## oxidation of the Si-C linkage of the cluster Si(OSiH3)2(OH)-CH3, modelling a low-dielectric-constant organosilicate, by aqueous H2O2 in the presence of F⁻, 3 extra explicit H2O, preassociated etchant at 1 mol/L, multistep oxidation
r2SCAN-D4/SMD//B3LYP-D4 results
remark: this method missed its lab check
ΔGRC relative to isolated reactants (T = 25 °C): 11.0 kJ mol⁻¹
Gibbs free energy change for forming the intermediate adduct from the separated reactants at 25 °C: 66.0 kJ mol⁻¹
free-energy barrier height of TS2 vs. free reactants (C–O made, Si–C and O–O broken, H transferred), 25 °C: 106.9 kJ mol⁻¹
Gibbs free energy change from the separated reactants to the product complex at 25 °C: -327.7 kJ mol⁻¹

## aqueous HF etching of the Si–O bond of Si(OH)3-OC2H5 (cluster model of deposited SiO2), with 3 extra explicit water molecules and 1 M etchant, via an associative route
ωB97M-V/SMD//B3LYP-D4 results
remark: this method missed its lab check
ΔGRC relative to isolated reactants (T = 25 °C): 16.0 kJ mol⁻¹
G(TS1) − G(separated reactants) for Si–F formation at 25 °C: 65.4 kJ mol⁻¹
relative Gibbs energy of intermediate 1 (adduct, 25 °C, separated reactants = 0): 50.3 kJ mol⁻¹
relative free energy at 25 °C of the adduct formed as the second intermediate, with the sum of the isolated reactants set to zero: 17.9 kJ mol⁻¹
free energy at 25 °C of the third activated complex (cleavage of the Si-O bond) with the separated reactants taken as zero: 20.7 kJ mol⁻¹
Gibbs free energy change from the separated reactants to the product complex at 25 °C: -5.9 kJ mol⁻¹

## the aqueous oxidation of the Si-H bond of SiH2(SiH3)-H (a cluster model of silicon) by H2O2 with NH3, 3 further explicit waters, etchant at 1 mol/L, its parts already together, multistep oxidation
ωB97M-V/SMD//B3LYP-D4 results
remark: this method missed its lab check
ΔGRC relative to isolated reactants (T = 25 °C): 28.3 kJ mol⁻¹
G(TS1) − G(separated reactants) for Si–O formation at 25 °C: 63.7 kJ mol⁻¹
Gibbs free energy change for forming the intermediate adduct from the separated reactants at 25 °C: 57.7 kJ mol⁻¹
ΔG(isolated reactants → TS2) at 25 °C (H-O forms while Si-H and O-O break in TS2): 112.7 kJ mol⁻¹
Gibbs free energy change from the separated reactants to the product complex at 25 °C: -388.0 kJ mol⁻¹

## aqueous cleavage of the Si-P bond of SiH2(OH)-PH2 (a cluster model of phosphorus-doped silicon) by water (helped by NH3), with 3 extra explicit water molecules and 1 M etchant, via an associative route
r2SCAN-D4/SMD//B3LYP-D4 results
remark: this method missed its lab check
ΔGRC relative to isolated reactants (T = 25 °C): 5.9 kJ mol⁻¹
free energy of TS1 (Si–O formation with H transfer) relative to the isolated reactants at 25 °C: 43.3 kJ mol⁻¹
relative Gibbs energy of intermediate 1 (adduct, 25 °C, separated reactants = 0): 30.7 kJ mol⁻¹
ΔG of TS2 vs. separated reactants (Si–P cleavage, 25 °C): 38.6 kJ mol⁻¹
ΔG(IM2) relative to isolated reactants (bond cleaved, new group on central atom, T = 25 °C): 3.9 kJ mol⁻¹
G(TS3, H transfer) − G(isolated reactants) at 25 °C: 3.1 kJ mol⁻¹

## the aqueous cleavage of the In-O bond of In(OH)2(H2O)-OSi(OH)3 (a cluster model of a silicate of In) by F⁻, 3 further explicit waters, etchant at 1 mol/L, a path on which the metal first binds the new group
ωB97M-V/SMD//B3LYP-D4 results
remark: this method missed its lab check; includes the metal's uptake of water; the metal may hold too few waters; forms with a further bridge, which can be much lower, were left out
ΔGRC relative to isolated reactants (T = 25 °C): -22.0 kJ mol⁻¹
G(TS1) − G(separated reactants) for In–F formation at 25 °C: -8.4 kJ mol⁻¹
ΔG(TS2, 2 H transfers) vs. separated reactants at 25 °C: -2.8 kJ mol⁻¹
free energy at 25 °C of the third activated complex (cleavage of the In-O bond) with the separated reactants taken as zero: -5.9 kJ mol⁻¹

## H3O⁺-mediated Si–N hydrolysis in the SiN_x cluster model SiF3-NHSiF3 in aqueous acid, with 3 extra explicit water molecules and 1 M etchant, via an associative route
ωB97M-V/C-PCM//B3LYP-D4 results
remark: this method missed its lab check; probably too high, as the hydronium must stay beside the bond
ΔGRC relative to isolated reactants (T = 25 °C): 40.6 kJ mol⁻¹
G(TS1) − G(separated reactants) for Si–O formation at 25 °C: 55.8 kJ mol⁻¹
relative Gibbs energy of intermediate 1 (adduct, 25 °C, separated reactants = 0): 52.3 kJ mol⁻¹
relative free energy at 25 °C of the adduct formed as the second intermediate, with the sum of the isolated reactants set to zero: 62.7 kJ mol⁻¹
G(TS3, H transfer) − G(isolated reactants) at 25 °C: 64.5 kJ mol⁻¹
G(INT3, adduct) − G(separated reactants) at 25 °C: 35.0 kJ mol⁻¹

## Si-C scission in Si(OH)3-CH2F by H3O⁺-mediated hydrolysis in water, modelling a low-k film before or after plasma exposure, with 3 extra explicit water molecules and 1 M etchant, via an associative route
LC-ωPBE-D3(BJ)/SMD//B3LYP-D4 results
remark: this method missed its lab check; probably too high, as the hydronium must stay beside the bond
ΔGRC relative to isolated reactants (T = 25 °C): 31.0 kJ mol⁻¹
G(TS1) − G(separated reactants) for Si–O formation at 25 °C: 66.3 kJ mol⁻¹
Gibbs free energy change for forming the intermediate adduct from the separated reactants at 25 °C: 58.2 kJ mol⁻¹
second transition-state free energy at 25 °C for silicon–carbon bond cleavage with 2 hydrogen transfers, referenced to infinitely separated reactants: 194.1 kJ mol⁻¹
Gibbs free energy change from the separated reactants to the product complex at 25 °C: -63.3 kJ mol⁻¹

## wet-etch cleavage of the Si–Sb linkage in SiF3–SbH2 by OH⁻ in aqueous solution, a cluster model for antimony-doped silicon, with 3 extra explicit water molecules and 1 M etchant, via an associative route
LC-ωPBE-D3(BJ)/SMD//B3LYP-D4 results
remark: this method missed its lab check
ΔGRC relative to isolated reactants (T = 25 °C): 35.3 kJ mol⁻¹
relative Gibbs energy of intermediate 1 (adduct, 25 °C, separated reactants = 0): -63.1 kJ mol⁻¹
ΔG of TS2 vs. separated reactants (Si–Sb cleavage, 25 °C): -20.8 kJ mol⁻¹
ΔG(IM2) relative to isolated reactants (bond cleaved, new group on central atom, T = 25 °C): -44.0 kJ mol⁻¹
ΔG(isolated reactants → IM3) at 25 °C (bond broken and new group on the center in IM3): -28.6 kJ mol⁻¹
relative Gibbs energy of TS4 (hydrogen transfer, 25 °C, separated reactants taken as zero): -19.0 kJ mol⁻¹

## Si-C bond-breaking step in wet etching of low-k SiCOH (modeled by the Si(OH)2F-CH3 cluster) by aqueous NH2O⁻, with 3 extra explicit water molecules and 1 M etchant, via an associative route
ωB97M-V/SMD//B3LYP-D4 results
remark: this method missed its lab check
ΔGRC relative to isolated reactants (T = 25 °C): -29.7 kJ mol⁻¹
G(TS1) − G(separated reactants) for Si–O formation at 25 °C: 13.8 kJ mol⁻¹
relative Gibbs energy of intermediate 1 (adduct, 25 °C, separated reactants = 0): -15.1 kJ mol⁻¹
ΔG(separated reactants → TS2) for Si–O bond formation with transfer of H at 25 °C: 67.3 kJ mol⁻¹
relative free energy at 25 °C of the adduct formed as the second intermediate, with the sum of the isolated reactants set to zero: 52.4 kJ mol⁻¹
relative free energy of the third TS with respect to the separated reactants, Si-C scission and H transfer at 25 °C: 114.4 kJ mol⁻¹

## the aqueous cleavage of the Si-N bond of Si(OH)F2-NHSiH3 (a cluster model of silicon nitride) by H3PO4 with H3O⁺, 3 further explicit waters, etchant at 1 mol/L, its parts already together, associative path
r2SCAN-D4/SMD//B3LYP-D4 results
remark: this method missed its lab check
ΔGRC relative to isolated reactants (T = 25 °C): 26.3 kJ mol⁻¹
G(TS1) − G(separated reactants) for Si–O formation at 25 °C: 51.4 kJ mol⁻¹
relative Gibbs energy of intermediate 1 (adduct, 25 °C, separated reactants = 0): 31.3 kJ mol⁻¹
G_rel of the 2nd TS (H transfer, 25 °C, reference: reactants at infinite separation): 37.6 kJ mol⁻¹
relative free energy at 25 °C of the adduct formed as the second intermediate, with the sum of the isolated reactants set to zero: -1.9 kJ mol⁻¹
Gibbs free energy change from the separated reactants to the product complex at 25 °C: -40.6 kJ mol⁻¹

## Si–O bond-breaking reaction of the OH⁻ anion with the silylated oxide or low-κ film model cluster Si(CH2CH2CF3)(CH3)2-OSiH3 in water, with 3 extra explicit water molecules and 1 M etchant, via an associative route
LC-ωPBE-D3(BJ)/SMD//B3LYP-D4 results
remark: this method missed its lab check
ΔGRC relative to isolated reactants (T = 25 °C): 36.2 kJ mol⁻¹
G(TS1) − G(separated reactants) for Si–O formation at 25 °C: 80.0 kJ mol⁻¹
Gibbs free energy change for forming the intermediate adduct from the separated reactants at 25 °C: 74.0 kJ mol⁻¹
ΔG of TS2 vs. separated reactants (Si–O cleavage, 25 °C): 78.3 kJ mol⁻¹
Gibbs free energy change from the separated reactants to the product complex at 25 °C: 10.8 kJ mol⁻¹

## oxidation of the Si-C bond in Si(OH)2F-CH3 (a low-k organosilicate cluster model) by peroxyacetic acid in aqueous solution, 3 additional explicit water molecules, 1 M etchant, stepwise oxidation
PBE0-D3(BJ)/SMD//B3LYP-D4 results
remark: this method missed its lab check
ΔGRC relative to isolated reactants (T = 25 °C): 13.5 kJ mol⁻¹
Gibbs free energy change for forming the intermediate adduct from the separated reactants at 25 °C: 60.3 kJ mol⁻¹
Gibbs energy of the second transition state relative to the separated reactants (C-O forms, Si-C breaks and O-O breaks, 25 °C): 125.3 kJ/mol
Gibbs free energy change from the separated reactants to the product complex at 25 °C: -316.0 kJ mol⁻¹